crystal, system, theory, remark, base-10 logarithm of the forward reaction rate (s⁻¹ per vacant site) for the gaseous reactant at 1 Torr and 400 °C, base-10 logarithm of the forward reaction rate (s⁻¹ per vacant site) for the gaseous reactant at 1 Torr and 600 °C, base-10 logarithm of the forward reaction rate (s⁻¹ per vacant site) for the gaseous reactant at 1 Torr and 800 °C, base-10 logarithm of the forward reaction rate (s⁻¹ per vacant site) for the gaseous reactant at 1 Torr and 1000 °C
hydrogen-terminated Si(110) surface, "reaction CH3(g) + H* → CH4(g) (abstraction by a radical) at a surface Si atom, cell area 1.25 nm²", transition-state theory on HSE06-D3(BJ)//r2SCAN+rVV10 with a ωB97M-V cluster correction, r2SCAN+rVV10 missed its lab check on barriers, 3.3, 3.6, 3.8, 4.0